First-principles data

CLu$_{2}$ in R-3m | r2SCAN+rVV10 | magnetic moment per atom 0.06 μB per atom
marokite (CaMn$_{2}$O$_{4}$) | r2SCAN+U+rVV10 | magnetic moment per atom 0.00 μB per atom
Lu3Ni in Cmcm | DFT (PBE) | magnetic moment per atom 0.00 μB per atom
Ba$_{3}$C$_{2}$Pt in R-3 | HSE06 hybrid DFT | magnetic moment per atom 0.04 μB per atom
W2SeS2Cl in Pmm2 | r2SCAN+rVV10 | magnetic moment per atom 0.00 μB per atom
F$_{5}$KMn in Immm | r2SCAN+U | magnetic moment per atom 0.00 μB per atom
NbRuSi in Ima2 | r2SCAN meta-GGA | magnetic moment per atom 0.00 μB per atom
AcMnSi in I4$_{1}$md | r2SCAN meta-GGA | magnetic moment per atom 0.00 μB per atom